| Compound | Space group | System | Functional | Remark | Result |
|---|---|---|---|---|---|
| C7H6Cl4N2O2 | Cc | at 4 GPa | HSE06+D3 | doubtful: two programs disagree under rVV10 | harmonic average of the effective mass of holes over crystal directions 4.453 mₑ |
| TaMo2N3 | R32, No. 155 | - | DFT-HSE06 | - | compression modulus 384 GPa |
| Cs3NbO4 | Imm2 | +1.5% biaxial strain in the (001) plane | PET-OMAD-S (machine-learned potential) | - | volume 26.0 Å3/atom |
| In4Ga2Se5S | P3m1, No. 156 | at p = 8 GPa | MS-B86bl | doubtful | electron effective mass m* 0.36 mₑ |
| LiGaCl4 | I-4, No. 82 | at p = 1 GPa | DFT-HSE06 | - | volume 25.3 Å3/atom |
| Ti2GaC MAX phase | - | - | DFT-PBEsol | - | density of states N(E) averaged over approximately EF ± 0.2 eV 0.334 states/eV per atom |
| BaBi2Al2O7 | R32, No. 155 | - | PBEsol+D3(BJ) | doubtful | harmonic average of the effective mass of holes over crystal directions 4.924 mₑ |
| H3Se2 | P1 | at 3 GPa | B3LYP | - | calculated E_gap 3.35 eV |